Compound  Space group  Case  Theory  Result  experimental value
Nb2CaN4  No. 7  -  r2SCAN+rVV10  energy of formation -1.26 eV per atom  -
MnB2O4  No. 82  start: r²SCAN  DFT (r2SCAN)  band gap of the r2SCAN run from which G0W0 starts 3.57 eV  -
Co4Cu3O12  No. 204  -  PBE  energy of formation -0.69 eV per atom  -
BaFe2O4  I-4  -  r2SCAN+U  density 4.30 g/cm³  BaFe2O4 (hexagonal, P63/mmc): density 4.78 g/cm³ (298 K, X-ray)